DFT results

- 4H-carborundum, Si interstitial, 4H polytype, charge 0, Cs symmetry, local vibrational mode: the 2nd highest of 4 found about its light atoms, mainly a stretch of Si-Si, in a phonon gap: RPBE at r2SCAN's lattice (remark: its lab check passed, but had no case like this; further local modes may be missing) harmonic vibrational frequency 703 cm^-1
- zinc monoxide, defect pair of H at an interstitial site and an Ag-on-Zn substitution, charge 0, Cs symmetry, local vibrational mode: the 2nd highest of 4, a bend or wag of H across its bond to O: RPBE at r2SCAN's lattice harmonic vibrational frequency 732 cm^-1
- hydroxylated α-Al2O3(0001), with 15.3 bridging OH per nm², band of the bend of OH bonded to two Al and Hf (mixed with the bend of OH bonded to two Al; the highest in wavenumber of 3 such; one mode per cell) at the reacting site after the step O-H* + O-HfCl3* → (O)2HfCl2* + HCl (earlier: HfCl4 binds at O-H and loses Cl as HCl), 1.4 nm² cell: r2SCAN+rVV10 (remark: such values missed their lab check in r2SCAN+rVV10; the product may have lower forms) harmonic frequency 920 cm^-1
- monoclinic HfO2 in P21/c, vacancy of O next to interstitial H, charge -2, at a 4-fold site of O, C1 symmetry, local vibrational mode: the 2nd highest of 3: RPBE at r2SCAN's lattice harmonic vibrational frequency 1207 cm^-1
- β-Si3N4(0001) with 6.0 NH2 and 6.0 NH per nm², band of the rock of CH3 bonded to N (the highest in wavenumber of 4 such; 2 modes per cell) at the reacting site after the step N-H* + HfCp(NMe2)3 → N-Hf(C5H5)(NMe2)2* + HNMe2, 1.5 nm² cell: rev-vdW-DF2 (remark: such values missed their lab check in r2SCAN+rVV10; the product may have lower forms) intensity-weighted ⟨ν̃_harm⟩ 1226 cm^-1
- a-SiO2 (4.1 OH/nm²), band of the O-H stretch of hydrogen-bonded OH bonded to Si (the higher in wavenumber of 2 such; 2 modes per cell), cell covering 1.5 square nanometres: rev-vdW-DF2 (remark: such values missed their lab check in r2SCAN+rVV10; one small patch, and a learned potential made the glass) intensity-weighted ⟨ν̃_harm⟩ 3450 cm^-1
- OH/H-terminated Ge(100)-(2×1) (one of each per dimer, all OH on the same side of the dimer row), band of the Ge-H stretch of GeH bonded to three Ge (one mode per cell) at the reacting site before the step O-H* + Hf(NMe2)4 → O-Hf(NMe2)3* + HNMe2, cell covering 1.3 square nanometres: rev-vdW-DF2 harmonic frequency 1976 cm^-1
- OH/H-terminated Si(100)-(2×1) (one of each per dimer, all OH on the same side of the dimer row), band of the scissor of CH2 bonded to C and N (mixed with the antisymmetric deformation of CH3 bonded to C; antisymmetric deformation of CH3 bonded to N; 2 modes per cell) at the reacting site after the step O-H* + Hf(NEtMe)4 → O-Hf(NEtMe)3* + HNEtMe, cell covering 1.2 square nanometres: rev-vdW-DF2 (remark: the product may have lower forms) intensity-weighted ⟨ν̃_harm⟩ 1448 cm^-1
- gaseous BCl2I⁻, doublet, anion of: dichloroiodoborane: ωB97X-D3(BJ) harmonic vibrational wavenumber (mode 1 of 6, in increasing order) 158 cm^-1, harmonic vibrational wavenumber (mode 2 of 6, in increasing order) 163 cm^-1, harmonic vibrational wavenumber (mode 3 of 6, in increasing order) 279 cm^-1, harmonic vibrational wavenumber (mode 4 of 6, in increasing order) 424 cm^-1, harmonic vibrational wavenumber (mode 5 of 6, in increasing order) 645 cm^-1, harmonic vibrational wavenumber (mode 6 of 6, in increasing order) 737 cm^-1
- BN in F-43m, interstitial N, charge -1, D2d symmetry, local vibrational mode: the 2nd highest of 2, degenerate: PBEsol at r2SCAN's lattice harmonic vibrational frequency 1495 cm^-1
- magnesium monoxide, defect pair of H at an interstitial site and a B-on-Mg substitution, charge +2, Cs symmetry, local vibrational mode: the 3rd highest of 7: PBEsol at r2SCAN's lattice (remark: its lab check passed, but had no case like this) harmonic vibrational frequency 1145 cm^-1
- rutile germanium(IV) oxide, H at an interstitial site, charge +1, Cs symmetry, local vibrational mode: the 3rd highest of 4, a bend or wag of H across its bond to O: PBEsol at r2SCAN's lattice harmonic vibrational frequency 953 cm^-1
- gaseous NiOCl⁻, triplet, anion of: chlorooxonickel: ωB97X-D3(BJ) harmonic vibrational wavenumber (mode 1 of 4, in increasing order) 136 cm^-1, harmonic vibrational wavenumber (mode 2 of 4, in increasing order) 137 cm^-1, harmonic vibrational wavenumber (mode 3 of 4, in increasing order) 336 cm^-1, harmonic vibrational wavenumber (mode 4 of 4, in increasing order) 892 cm^-1
- gaseous CoHCl⁻, triplet, anion of: chlorohydridocobalt: ωB97X-D3(BJ) harmonic vibrational wavenumber (mode 1 of 4, in increasing order) 321 cm^-1, harmonic vibrational wavenumber (mode 2 of 4, in increasing order) 402 cm^-1, harmonic vibrational wavenumber (mode 3 of 4, in increasing order) 403 cm^-1, harmonic vibrational wavenumber (mode 4 of 4, in increasing order) 1609 cm^-1
- aluminium nitride, defect pair of a N interstitial and a Hf-on-Al substitution, charge -2, Cs symmetry, local vibrational mode: the 3rd highest of 3, mostly of atoms other than the defect's N: r2SCAN harmonic vibrational frequency 1035 cm^-1, harmonic mode frequency ω (72-site supercell, Brillouin zone sampled at one point) 1026 cm^-1, ν̃_harm (¹⁴N → ¹⁵N at the defect's N) 1033 cm^-1, harmonic vibrational wavenumber after ¹⁴N → ¹⁵N isotopic substitution of one N atom 2.31 Å from the defect's N 1009 cm^-1
- β-Ga2O3 in C2/m, F on O's site next to interstitial H, charge 0, at a 3-fold site of O, C1 symmetry, local vibrational mode: the 3rd highest of 3, a bend or wag of H across its bonds to Ga and Ga: RPBE at r2SCAN's lattice harmonic vibrational frequency 988 cm^-1
- gaseous ScCl2Br, name: bromodichloroscandium: ωB97X-D3(BJ) harmonic vibrational wavenumber (mode 1 of 6, in increasing order) 68 cm^-1, harmonic vibrational wavenumber (mode 2 of 6, in increasing order) 79 cm^-1, harmonic vibrational wavenumber (mode 3 of 6, in increasing order) 88 cm^-1, harmonic vibrational wavenumber (mode 4 of 6, in increasing order) 299 cm^-1, harmonic vibrational wavenumber (mode 5 of 6, in increasing order) 454 cm^-1, harmonic vibrational wavenumber (mode 6 of 6, in increasing order) 493 cm^-1
- C in Fd-3m, interstitial C next to interstitial H, charge +1, Cs symmetry, local vibrational mode: the 2nd highest of 6 found about its light atoms: PBEsol at r2SCAN's lattice harmonic vibrational frequency 1841 cm^-1